Computed values

When Ca3LaPt8 (P1) is calculated with r2SCAN, the lattice parameter a is 5.447 Å, the unit-cell edge length b is 5.447 Å and the c-axis lattice parameter is 9.411 Å. We ran r2SCAN on Cu substituting for Au in PdAu (C2/m) (1 in 18) and found that its lattice parameter a is 9.392 Å, its unit-cell edge length b is 2.844 Å, its c-axis lattice parameter is 4.883 Å, its mean distance between the dopant and its 12 nearest neighbours is 2.790 Å and its atomic volume change ΔΩ/Ω_0 is -0.898 %. We ran r2SCAN+D3(BJ) on TiPtS4 (P-3m1) and found that its lattice parameter a is 3.482 Å and its c-axis lattice parameter is 21.89 Å. We ran r2SCAN on a Pb-for-In substitution (Pb(In)) (site 2 of 3) in Al4As5In3Sb2 (Cm) (1 out of 9) and found that its lattice parameter a is 7.377 Å, its unit-cell edge length b is 4.257 Å, its c-axis lattice parameter is 24.54 Å, its mean distance between the dopant and its 4 nearest neighbours is 2.784 Å and its atomic volume change ΔΩ/Ω_0 is 1.168 %.